Simulation summary

Compound; Symmetry; System; Theory; Remark; Result
Ni9PtFeMn; P4mm, No. 99; under +1.5% shear between [001] and [110]; SevenNet-0 (machine-learned potential); -; "E_strained − E_unstrained 0.713 meV atom⁻¹; shear stress 1.326 GPa"
Na4MoWO8; F-43m; +2.4% uniaxial strain along [110]; PBEsol; -; "E_strained − E_unstrained 1.554 meV atom⁻¹; tension-positive uniaxial stress 1.695 GPa"
wurtzite MgO; P63mc; +2% biaxial strain in the (10-10) plane, other dimensions held; r2SCAN+D3(BJ); -; "E_strained − E_unstrained 6.631 meV atom⁻¹; avg. in-plane stress (+ = tension) 5.070 GPa"
GeSi2; P3m1, No. 156; uniaxial [0001] strain of +2%, laterally clamped; Tersoff (force field); -; "E_strained − E_unstrained 4.616 meV atom⁻¹; tension-positive uniaxial stress 3.499 GPa"
Hf2GeSiO8; I-4; +3% biaxial strain in the (110) plane; MACE-MPA-0 (machine-learned potential); -; "E_strained − E_unstrained 19.71 meV atom⁻¹; avg. in-plane stress (+ = tension) 9.767 GPa"
Bi2Sb2S3Se3; R3m; +1.5% uniaxial strain along [1-100]; PET-OMat-S+D3(BJ) (machine-learned potential); -; "E_strained − E_unstrained 0.768 meV atom⁻¹; tension-positive uniaxial stress 0.676 GPa"
Ge2As2Te5; P-3m1; -3% biaxial strain in the (0001) plane, other dimensions held; LDA; -; "E_strained − E_unstrained 21.42 meV atom⁻¹; avg. in-plane stress (+ = tension) -4.002 GPa"
alpha-Al; -; ε_biax = +1% in the (001) plane; PBEsol; doubtful; E_strained − E_unstrained 2.351 meV atom⁻¹
PtRu3; Pmm2, No. 25; uniaxial [010] strain of +1.6%, laterally clamped; PET-OMat-S (machine-learned potential); -; "E_strained − E_unstrained 5.486 meV atom⁻¹; tension-positive uniaxial stress 7.639 GPa"
ordered Cd0.75Zn0.25S; P3m1, No. 156; ε_biax = -1.2% in the (0001) plane; Stillinger-Weber (force field); -; "E_strained − E_unstrained 3.190 meV atom⁻¹; avg. in-plane stress (+ = tension) -1.846 GPa"
FeOsSb3As; Pm, No. 6; -3% [010] uniaxial strain; PBEsol; -; "E_strained − E_unstrained 11.74 meV atom⁻¹; tension-positive uniaxial stress -6.928 GPa"
pyrochlore Hf2Y2O7; Fd-3m, No. 227; -1% [001] uniaxial strain; SevenNet-0 (machine-learned potential); -; "E_strained − E_unstrained 1.057 meV atom⁻¹; tension-positive uniaxial stress -2.552 GPa"
GeSiO4; Cmmm; +2% biaxial strain in the (001) plane; PBEsol; -; "E_strained − E_unstrained 8.725 meV atom⁻¹; avg. in-plane stress (+ = tension) 7.959 GPa"
NiTiGe; Pnma, No. 62; ε_biax = -1.2% in the (010) plane; PET-OMAD-S (machine-learned potential); -; "E_strained − E_unstrained 3.277 meV atom⁻¹; avg. in-plane stress (+ = tension) -3.181 GPa"
SnAu2Ag; Pmm2, No. 25; +1.2% [010] uniaxial strain; PET-OMat-S (machine-learned potential); -; "E_strained − E_unstrained 0.643 meV atom⁻¹; tension-positive uniaxial stress 0.776 GPa"
Si2N2O; Cmc21, No. 36; ε_biax = +2% in the (100) plane; MACE-MPA-0 (machine-learned potential); -; "E_strained − E_unstrained 8.615 meV atom⁻¹; avg. in-plane stress (+ = tension) 5.668 GPa"
NiRuGe4; R-3m, No. 166; ε_biax = -1% in the (10-10) plane; PET-OMAD-S (machine-learned potential); -; "E_strained − E_unstrained 1.032 meV atom⁻¹; avg. in-plane stress (+ = tension) -0.983 GPa"
Pb6OTe5; C2/m; +2.4% biaxial strain in the (001) plane, other dimensions held; PBE; -; "E_strained − E_unstrained 5.024 meV atom⁻¹; avg. in-plane stress (+ = tension) 0.933 GPa"
ordered Zn0.5Cd0.5Te; R3m, No. 160; ε_biax = +2.25% in the (0001) plane; PBE; -; "E_strained − E_unstrained 6.776 meV atom⁻¹; avg. in-plane stress (+ = tension) 1.527 GPa"
BiScO3; Cc, No. 9; ε_biax = -1.2% in the (100) plane; PET-MAD-S 1.6 (machine-learned potential); doubtful; "E_strained − E_unstrained 2.329 meV atom⁻¹; avg. in-plane stress (+ = tension) -2.304 GPa"
Al3PAs2; P3m1, No. 156; -2% [11-20] uniaxial strain; PBE; -; "E_strained − E_unstrained 3.270 meV atom⁻¹; tension-positive uniaxial stress -2.309 GPa"
SbVBr8; P2; -3% biaxial strain in the (010) plane; LDA; -; "E_strained − E_unstrained 5.336 meV atom⁻¹; avg. in-plane stress (+ = tension) -1.076 GPa"
Ga7As6Sb; I-4m2, No. 119; ε_biax = -0.8% in the (001) plane; PBEsol; -; "E_strained − E_unstrained 1.145 meV atom⁻¹; avg. in-plane stress (+ = tension) -0.899 GPa"
CdAg7; Cmmm, No. 65; ε_biax = -2% in the (010) plane; GFN1-xTB (tight binding); -; "E_strained − E_unstrained 4.084 meV atom⁻¹; avg. in-plane stress (+ = tension) -2.025 GPa"